Simulation summary

With HSE06, we obtain for In at the Tl position (InTl) in Rb2NaTlF6 [Fm-3m] (1 in 4) a calculated max. energy gap near EF of 5.855 eV and a calculated HOMO-LUMO gap of 5.855 eV. Calculations on Bi at the Sb position (BiSb) (next to 4 Ga) in Ga2AlSb3 [P31m] (1 in 18) with HSE06 (remark: doubtful: it includes the strain energy of another functional's geometry) yield a substitution energy E_sub of 0.46 eV. Calculations on the La2PtSi2(0 1 0) surface [C2/m] (8.6 Å film) with TM yield a density of electronic states g(E) within roughly 0.2 eV on either side of the Fermi level of 0.732 states/eV per atom. With HSE06, we obtain for Sr2InAu3Ge4 [P-4m2] a density of electronic states g(E) within roughly 0.4 eV on either side of the Fermi level of 0.256 states/eV per atom.